First-principles data

orthorhombic La<sub>6</sub>AuIn<sub>3</sub> (Pnnm), 197Au Mössbauer spectrum by r²SCAN -> Au quadrupole splitting 5.21 mm/s, V<sub>zz</sub> at the Au nucleus 49.1 ×10²¹ V/m², electric field gradient asymmetry η at the gold nucleus 0.02
K3CeSb2Te6 (C2/m) by r2SCAN+rVV10 -> normalized first moment of the occupied Sb 5s projected density of states about the VBM -8.86 eV, 5p-projected electron count per Sb site in the occupied bands 2.6, 5s-projected electron count per Te site in the occupied bands 1.8, normalized first moment of the occupied Te 5s projected density of states about the VBM -10.84 eV, 5p-projected electron count per Te site in the occupied bands 4.7, normalized first moment of the occupied Te 5p projected density of states about the VBM -2.23 eV
orthorhombic Ta<sub>6</sub>Mo<sub>5</sub>Au (Immm), 197Au Mössbauer spectrum by r²SCAN -> Au quadrupole splitting 0.39 mm/s, V<sub>zz</sub> at the Au nucleus 3.66 ×10²¹ V/m², electric field gradient asymmetry η at the gold nucleus 0.10
monoclinic Cu<sub>2</sub>HgGeTeS<sub>3</sub> (Cm) by r²SCAN -> V<sub>zz</sub> at the Hg nucleus -11.3 ×10²¹ V/m², electric field gradient asymmetry η at the mercury nucleus 0.74
kyawthuite (BiSbO<sub>4</sub>), Bi antisite on the Sb site, at the defect's most favorable μ limit by r2SCAN with HSE06 band edges (remark: further charges may be stable) -> defect formation energy of the 0 charge state for E<sub>F</sub> at the valence band edge 1.21 eV
MnAu3Ga (Cmcm) by r2SCAN + SOC -> m<sub>orb</sub>(Mn) for M ∥ c 0.001 μ_B, m<sub>orb</sub>(Ga) for M ∥ c 0.004 μ_B, Mn orbital magnetic moment (spin quantization axis along a) 0.002 μ_B, Ga orbital magnetic moment (spin quantization axis along a) 0.002 μ_B
trigonal LiInMo<sub>3</sub>O<sub>8</sub> (P3m1), O vacancy, Wyck. 3d, x/a = 0.16, y/b = 0.84, z/c = 0.78 by HSE -> (-/2-) charge transition level above the VBM 2.33 eV, (-/2-) charge transition level below the CBM 0.35 eV
triclinic (O<sub>2</sub>)FeF<sub>6</sub> (P-1) by r2SCAN+rVV10 -> electron effective mass at 5° from [1−11] 46 mₑ
orthorhombic Pd<sub>2</sub>Au (Immm), 197Au Mössbauer spectrum by r²SCAN -> Au quadrupole splitting -0.13 mm/s, V<sub>zz</sub> at the Au nucleus -1.13 ×10²¹ V/m², electric field gradient asymmetry η at the gold nucleus 0.79
monoclinic K<sub>2</sub>ErBiTe<sub>4</sub> (P2/m) by HSE (remark: 4f levels left out) -> computed E<sub>gap</sub> with SO coupling 1.51 eV, computed direct gap E<sub>g</sub>,dir with spin-orbit coupling included 1.53 eV
orthorhombic Ca<sub>3</sub>TaN<sub>3</sub> (Cmcm) by r²SCAN -> polaronic electron mass 0.76 mₑ
hexagonal WS<sub>2</sub> (P-6m2), n-type carriers by r2SCAN + SOC (remark: The undoped crystal's own electrons and holes change the coefficient by 10 μV/K or more up to 10¹⁸ per cm³ at 900 K, and the second set's often at heavier doping and lower temperature too. Those values hang on the gap, and on giving electrons and holes the same relaxation time. r2SCAN usually makes a gap too narrow. HSE06 gives these bands a gap of 1.59 eV) -> maximum S²σ/τ at 300 K for abs(S) ≥ 100 μV/K 21 ×10¹⁰ W/(m K² s)
CrCo5Pt6 (Immm) by r²SCAN -> average atomic basin volume of chromium from Bader analysis 9.4 Å³, average atomic basin volume of cobalt from Bader analysis 10.2 Å³, average atomic basin volume of platinum from Bader analysis 17.1 Å³
tetragonal TiFeAs (P4/nmm) by r2SCAN + SOC -> magnetocrystalline anisotropy constant -1.20 MJ/m³, magneto-crystalline anisotropy energy E<sub>MCA</sub> -0.32 meV per magnetic atom
IrGa2 (Cmcm), holes by HSE06 + SOC -> S at carrier concentration 1e+21 cm⁻³ and T = 300 K 0 uV/K
orthorhombic CrFeCo<sub>2</sub> (Imm2) by r2SCAN + SOC -> magnetocrystalline anisotropy constant 0.68 MJ/m³, magneto-crystalline anisotropy energy E<sub>MCA</sub> 0.049 meV per magnetic atom
Mg2MnTcN4 (P2) by r²SCAN -> effective electron mass in the b direction 0.94 mₑ, conduction-band effective mass along the bc-plane normal 1.0 mₑ, effective mass of electrons along the crystallographic c axis 5.4 mₑ
orthorhombic CsSnPS<sub>4</sub> (Pnma) by r2SCAN + SOC -> Seebeck coefficient S<sub>a</sub> of the undoped material at 900 K -1144 uV/K, Seebeck coefficient S<sub>b</sub> of the undoped material at 900 K 202 uV/K, intrinsic Seebeck coefficient along the c axis at 900 K -123 uV/K
hexagonal Zr<sub>6</sub>VSb<sub>2</sub> (P-62m) by r2SCAN + SOC -> orbital moment μ<sub>L</sub> of V for b-axis magnetisation -0.033 μ_B
monoclinic HoVO<sub>3</sub> (P2<sub>1</sub>/c) by r2SCAN+U -> elastic stiffness C46 2.4 GPa
pyrochlore FeF<sub>3</sub> by r2SCAN + SOC -> m<sub>orb</sub>(Fe) for M ∥ c 0.011 μ_B, Fe orbital magnetic moment (spin quantization axis along a) 0.011 μ_B
cubic ZrCoIrGa (F-43m) by r2SCAN + SOC -> m<sub>orb</sub>(Co) for M ∥ c 0.036 μ_B, m<sub>orb</sub>(Ir) for M ∥ c 0.026 μ_B, Co orbital magnetic moment (spin quantization axis along a) 0.037 μ_B, Ir orbital magnetic moment (spin quantization axis along a) 0.012 μ_B
monoclinic Rb<sub>2</sub>AuF<sub>6</sub> (C2/m) by r²SCAN -> absolute value of eQV_zz/h at the gold nucleus 341 MHz, highest Au NQR frequency 171 MHz
monoclinic CdZn<sub>2</sub>Te<sub>3</sub> (Cc) by r2SCAN+rVV10 -> rms atomic displacement of cadmium per Cartesian direction at 0 K 0.047 Å, rms atomic displacement of zinc per Cartesian direction at 0 K 0.051 Å, rms atomic displacement of tellurium per Cartesian direction at 0 K 0.040 Å